crystal  symmetry  theory  total magnetic moment per atom [Bohr magnetons per atom]
ZrNiSb  #62  r2SCAN  0.00
Ca3SiO4I2  #2  r2SCAN  0.00
Na2S  #194  r2SCAN  0.00
Pa2C2BrCl  #99  BEEF-vdW  0.00